{"compound": "Mg3Y2Co2", "space_group": "Cmmm, No. 65", "system": "strained +2.4% in shear between [100] and [010]", "method": "HSE06", "theoretical band-gap energy [eV]": 0.0}
{"compound": "Ti5Rh4Co", "space_group": "P4/mmm, No. 123", "method": "rMS-RPBEl", "remark": "doubtful: it includes the strain energy of another functional's geometry", "formation energy from the elements [eV atom⁻¹]": -0.7}